Calculated properties

Task: estimate the ωB97X-D3(BJ) result for gaseous RuCpEt(CO)2⁻ (doublet, anion of: dicarbonyl(cyclopentadienyl)(ethyl)ruthenium).
Answer: sum of Hirshfeld atomic spin populations over the Cp ligand 0.14, ethyl group Hirshfeld spin population 0.01, lowest Hirshfeld spin population among the carbonyl ligands 0.02 and highest Hirshfeld spin population on one carbonyl ligand 0.51

Task: estimate the ωB97X-D3(BJ) result for gaseous MoCpCl(CO)3⁺ (doublet, cation of: tricarbonylchloro(cyclopentadienyl)molybdenum).
Answer: sum of Hirshfeld atomic spin populations over the Cp ligand 0.05, spin population (Hirshfeld) of the chlorine atom 0.14, lowest Hirshfeld spin population among the carbonyl ligands 0.03 and highest Hirshfeld spin population on one carbonyl ligand 0.11